First-principles data

Within r2SCAN on HSE06 geometries, the Sn_Zn-Vac_Zn associate in ZnO (zinc oxide) (charge +1, spin 1/2, about C1 symmetry, nucleus: Zn with 4 O at 1.97 to 1.98 Å, 3.55 Å from the atom with the most spin) (remark: the isotropic part lacks core polarization) is found to have an isotropic ⁶⁷Zn hyperfine coupling a of -3.98 MHz and an axial ⁶⁷Zn hyperfine coupling b (A∥ = a + 2b) of -0.44 MHz.